| Compound | Symmetry | Case | Theory | Distance from the N defect atom to the nearest Pt site of the perfect lattice [Å] |
|---|---|---|---|---|
| Pt₂Al₃ | P3̄m1 | interstitial N atom, having pushed one Pt off its site | DFT (r2SCAN) | 1.35 |